First-principles data

Q: What does GGA-PBE give for bct Sn (space group I4/mmm)?
A: The bulk modulus is 45 GPa.
In the lab, it shows a bulk modulus of 56.65 GPa (body-centered tetragonal, high-pressure phase, extrapolated to zero pressure, diamond anvil XRD).